Calculated properties

Compound  Symmetry  Functional  Result
Sn₂Pb₃Se₅S  C2/m, No. 12  r²SCAN  average distance between Sn and its 6 nearest neighbours 2.910 angstrom; average distance between Pb and its 6 nearest neighbours 3.011 angstrom
SnGeHf₂Br₁₂  C2/m, No. 12  r2SCAN+rVV10  average distance between Sn and its 6 nearest neighbours 2.934 angstrom; average distance between Ge and its 6 nearest neighbours 2.788 angstrom
Na4Li4HfSnO8  P-1  r²SCAN  average distance between Sn and its 6 nearest neighbours 2.113 angstrom
Y₂Pt₂Ga₂Sn  P1, No. 1  r²SCAN  average distance between Sn and its 6 nearest neighbours 2.809 angstrom
SnPb2Mg2Se2Te3  Imm2  HSE06  average distance between Sn and its 6 nearest neighbours 3.100 angstrom
Mg₂Sn₃O₈  C2/m, No. 12  HSE06  average distance between Sn and its 6 nearest neighbours 2.072 angstrom
SnPb3Se2Te2  Imm2  r²SCAN  average distance between Sn and its 6 nearest neighbours 3.161 angstrom
Rh₂Pt₄In₇Sn  Pm, No. 6  r²SCAN  average distance between Sn and its 6 nearest neighbours 2.816 angstrom; average distance between In and its 6 nearest neighbours 2.806 angstrom
Sr₄Ca₂SnGeTe₈  C2/m, No. 12  HSE06  average distance between Sn and its 6 nearest neighbours 3.202 angstrom; average distance between Ge and its 6 nearest neighbours 3.121 angstrom
Cu₂Fe₂Co₂Sn₃Ge  Pmm2, No. 25  PBEsol  average distance between Sn and its 6 nearest neighbours 2.573 angstrom